In experiments on Mg2Si (Fm-3m), the electronic permittivity is 13.3. Calculations on Mg2Si (magnesium silicide) (Fm-3m, No. 225) with revPBE+D3 yield an optical permittivity ε_opt of 14.3.